First-principles data

| formula | symmetry | theory | mixing energy relative to In2GaAlSb4 and In2GaAlAs4 in the R3m structure [meV per atom] |
|---|---|---|---|
| In4Ga2Al2Sb3As5 | Cm | vdW-DF-C09 | 14.12 |